DFT results

| Compound | Space group | Functional | Result |
|---|---|---|---|
| SrNi2In | R3m | r²SCAN | electrons per atom (filled shells, Ni 3d) 8.9; band centre from the Fermi level (filled shells, Ni 3d) -1.82 eV; electrons per atom (filled shells, In 5s) 1.5; band centre from the Fermi level (filled shells, In 5s) -5.56 eV; electrons per atom (filled shells, In 5p) 2.5; band centre from the Fermi level (filled shells, In 5p) -2.39 eV |
| HoRbSSe | R3m, No. 160 | r2SCAN+rVV10 | electron mass (in the ab plane) 0.46 m_e; electron mass (along c) 0.67 m_e |
| AlTa$_8$ | I4/mmm, No. 139 | r²SCAN | nearest neighbours (Ta–Al) 2.84 Å; nearest neighbours (Ta–Ta) 2.84 Å |
| Bi$_2$CaRh$_2$ | P2$_1$/m, No. 11 | r²SCAN | interband ε2 (3 eV) 8.3; interband ε2 (5 eV) 7.8 |